{"formula": "HfO2(-111) (monoclinic, clean surface)", "case": "N atom (bonded to H, C and Si, and to Hf of the surface; donating an H bond to O; one of 2 alike) of intact adsorbed SiH2(NHtBu)2, surface concentration Γ = 0.76 nm⁻²", "xc": "PBEsol ΔSCF on r2SCAN+rVV10 geometries", "remark": "not checked against measurements; at best metastable, as a reacted form is lower", "core-level N 1s binding-energy shift (relative to N bonded to H, C and Si in gaseous SiH2(NHtBu)2) [eV]": -0.17}
{"formula": "wurtzite GaN", "sg": "P63mc", "case": "Mg on Ga's site next to Sn on Ga's site, charge 0, atom: N with 2 Ga at 1.93 Å, 1 Sn at 2.01 Å and 1 Mg at 2.06 Å, 2.0 Å from the defect", "xc": "PBEsol ΔSCF on r2SCAN geometries", "remark": "such values missed their lab check", "N 1s core-level shift relative to the perfect crystal [eV]": -0.20}
{"formula": "clean Ge(100)-p(2×2) with buckled dimers", "case": "N atom (in C4H12NSi; bonded to 2 C and Si) of the adsorbed product of the step SiH2(NEt2)2 → SiH2(NEt2)* + NEt2*, surface concentration Γ = 0.78 nm⁻²", "xc": "HSE06 ΔSCF on r2SCAN+rVV10 geometries", "remark": "not checked against measurements; the product may have lower forms", "N 1s core-level BE shift referenced to N bonded to 2 C and Si in the isolated BDEAS precursor [eV]": -0.81}
{"formula": "Si3N4 on polar-face GaN", "case": "N atom (bonded to 3 Ga at 1.87 to 1.88 Å; 3.6 Å from the defect's centre; 0.8 Å into the GaN from the interface at the N face (000-1) of GaN) at a Si dangling bond (backed by three N) (charge 0; spin moment 1 μB; 1.0 Å into the amorphous Si3N4 from the interface at the N face (000-1) of GaN) in a stack", "xc": "HSE06 ΔSCF", "remark": "atoms' shifts narrowly missed their lab check; one small model of the interface; the mean of any spin-split line", "N 1s binding energy minus its average over interior sites of the GaN without the defect [eV]": -0.90}
{"formula": "monoclinic HfO2(001) between TaN(001) electrodes", "case": "N atom (bonded to 1 Hf at 2.15 Å and 4 Ta at 2.26 to 2.32 Å; 2.7 Å from the defect's centre; 1.0 Å outside the electrode's outer plane) at interstitial H (1.8 Å into the monoclinic HfO2(001) from the electrode's outer plane) in a stack", "xc": "r2SCAN ΔSCF", "remark": "atoms' shifts narrowly missed their lab check; one small model of the interface; the stack has a lower, rebuilt form", "ΔBE (N 1s, same atom, with defect minus without) [eV]": -0.73}
{"formula": "uncovered (110) face of molybdenum", "case": "N atom (bonded to 2 C and Hf) of intact adsorbed Hf(NEt2)4, surface concentration Γ = 0.65 nm⁻²", "xc": "r2SCAN ΔSCF on r2SCAN+rVV10 geometries", "remark": "not checked against measurements; the hole is probably overscreened in this small cell; a charge-transfer final state, so the main line may lie higher", "core-level N 1s binding-energy shift (relative to N bonded to 2 C and Hf in gaseous Hf(NEt2)4, after adding the adsorbate-free surface's work function) [eV]": 0.07, "final-state (screening) part of the N 1s shift (relative to N bonded to 2 C and Hf in gaseous Hf(NEt2)4, after adding the adsorbate-free surface's work function) [eV]": -1.54}
{"formula": "SiO2/Si3N4 stack", "case": "N atom (bonded to 2 Si at 1.73 to 1.76 Å and 1 P at 1.76 Å; bonded to the added P; 1.9 Å into the amorphous Si3N4 from the interface) at a Si dangling bond (backed by three N) with P in place of the Si (charge 0; 2.1 Å into the amorphous Si3N4 from the interface) in a stack", "xc": "PBEsol ΔSCF on HSE06 geometries", "remark": "atoms' shifts narrowly missed their lab check; one small model of the interface", "N 1s chemical shift from the average binding energy in the bulk-like region of the amorphous Si3N4 in the absence of the defect [eV]": 0.42, "nitrogen 1s chemical shift excluding final-state screening, referred to the average photoemission line inside the amorphous Si3N4 film without the defect [eV]": 0.41, "ΔBE(N 1s), final-state component, w.r.t. avg. BE inside defect-free a-Si3N4 [eV]": 0.01}
{"formula": "zincblende BN", "case": "C_B–C_B complex, charge 0, atom: N with 3 B at 1.48 to 1.49 Å, 2.3 Å from the defect", "xc": "HSE06 ΔSCF on r2SCAN geometries", "remark": "such values missed their lab check", "N 1s core-level shift relative to the perfect crystal [eV]": -2.17}
{"formula": "gaseous diethylamine (HNEt2)", "case": "N atom (bonded to H and 2 C), one molecule in free space", "xc": "all-electron r2SCAN ΔSCF on r2SCAN+rVV10 geometries", "ΔBE(N 1s) vs. gas-phase NH3 (reference N bonded to 3 H) [eV]": -1.07}
{"formula": "bare cubic TaN(100), distorted", "case": "N atom (bonded to C and W) of intact adsorbed W(NtBu)2(NMe2)2, coverage 0.65 per nm²", "xc": "RPBE ΔSCF on r2SCAN+rVV10 geometries", "remark": "not checked against measurements; the thin slab distorts; the surface is metastable, as it has a lower form; the slab is probably too thin, so it may be 0.4 eV off; at best metastable, as a reacted form is lower; a bond of the surface opens", "core-level N 1s binding-energy shift (relative to N bonded to C and W in gaseous W(NtBu)2(NMe2)2, after adding the adsorbate-free surface's work function) [eV]": -1.93}
{"formula": "uncovered (111) face of platinum", "case": "N atom (in C6H18N3Si; bonded to 2 C and Si) of reacted SiH(NMe2)3 (split into C6H18N3Si (on Pt) and H (on Pt)), surface concentration Γ = 0.94 nm⁻²", "xc": "PBEsol ΔSCF on r2SCAN+rVV10 geometries", "remark": "not checked against measurements; other products may be lower; the hole is probably overscreened in this small cell", "ΔBE(N 1s) vs. N bonded to 2 C and Si in SiH(NMe2)3(g) (adsorbate-free surface work function added) [eV]": 0.45}
{"formula": "hydroxyl-terminated wurtzite ZnO(0001) with bridging OH at a surface density of 5.6 nm⁻²", "case": "N atom (in C8H24N4Ta; bonded to 2 C and Ta; N-C 1.44 to 1.46 Å, N-Ta 2.10 Å; one of 2 alike) of the adsorbed product of the step O-H* + Ta(NMe2)5 → O-Ta(NMe2)4* + HNMe2, surface concentration Γ = 0.92 nm⁻²", "xc": "PBEsol ΔSCF on r2SCAN+rVV10 geometries", "remark": "not checked against measurements; the slab has an unscreened polarization field; the product may have lower forms", "N 1s binding energy shift with respect to N bonded to 2 C and Ta in gaseous pentakis(dimethylamido)tantalum, average of 5 such atoms [eV]": -2.51}
{"formula": "Si3N4 on polar-face Al0.25Ga0.75N", "case": "N atom (bonded to 3 Si at 1.74 to 1.79 Å; 3.6 Å from the defect's centre; 3.6 Å into the amorphous Si3N4 from the interface at the metal face (0001) of Al0.25Ga0.75N) at an N vacancy (charge +1; 5.3 Å into the amorphous Si3N4 from the interface at the N face (000-1) of Al0.25Ga0.75N) in a stack", "xc": "HSE06 ΔSCF", "remark": "atoms' shifts narrowly missed their lab check; one small model of the interface; includes a wider rearrangement of the stack; includes this model's interface dipole", "N 1s binding energy minus its average over interior sites of the Al0.25Ga0.75N without the defect [eV]": 0.02}
{"formula": "TiN(001)/m-HfO2(010)/TiN(001) stack with 7.5 extra O atoms per nm²", "case": "N atom (bonded to 1 N at 1.40 Å and 3 Ti at 2.01 to 2.07 Å; 2.6 Å from the defect's centre; in the electrode's outer plane) at interstitial O (0.3 Å into the electrode from the electrode's outer plane) in a stack", "xc": "PBEsol ΔSCF on r2SCAN geometries", "remark": "atoms' shifts narrowly missed their lab check; one small model of the interface; includes a wider rearrangement of the stack; atoms move off their sites", "ΔBE (N 1s, same atom, with defect minus without) [eV]": 1.39, "N 1s chemical shift due to initial-state effects, relative to the same atom in the defect-free system [eV]": 0.92, "screening part of the defect-induced N 1s core-level shift (same atom, with vs. without the defect) [eV]": 0.47}
{"formula": "GaAs(110) (clean surface)", "case": "N atom (bonded to H and 2 C, and to Ga of the surface) of intact adsorbed HNMe2, surface concentration Γ = 0.74 nm⁻²", "xc": "r2SCAN ΔSCF on r2SCAN+rVV10 geometries", "remark": "not checked against measurements", "N 1s core-level binding energy shift relative to N bonded to H and 2 C in HNMe2 vapor [eV]": 0.45, "initial-state part of the N 1s shift (relative to N bonded to H and 2 C in gaseous HNMe2) [eV]": 2.94, "final-state (screening) part of the N 1s shift (relative to N bonded to H and 2 C in gaseous HNMe2) [eV]": -2.49}
{"formula": "bare Ir(111)", "case": "N atom (bonded to 2 C and Ta) of intact adsorbed Ta(NtBu)(NEt2)3, coverage 0.63 per nm²", "xc": "PBEsol ΔSCF on r2SCAN+rVV10 geometries", "remark": "not checked against measurements", "core-level N 1s binding-energy shift (relative to N bonded to 2 C and Ta in gaseous Ta(NtBu)(NEt2)3, after adding the adsorbate-free surface's work function) [eV]": 0.59}